At the r2SCAN + spin-orbit coupling level, Ca6TiO8 (Fm-3m) shows a valence-band split-off energy of 0.039 eV, a spin splitting of the valence band of 0.00 meV, a VB spin-splitting coefficient α of 0.00 eV Å, a ΔSO (conduction band) of 0.023 eV and an energy separation of the spin-split conduction bands of 0.00 meV.
At the r2SCAN + spin-orbit coupling level, Mo₂AgTl₃O₈ (P3̄m1, no. 164) shows a valence-band split-off energy of 0.16 eV, a spin splitting of the valence band of 0.00 meV, a VB spin-splitting coefficient α of 0.00 eV Å, an energy separation of the spin-split conduction bands of 0.00 meV and a linear spin-splitting coefficient of the conduction band of 0.00 eV Å.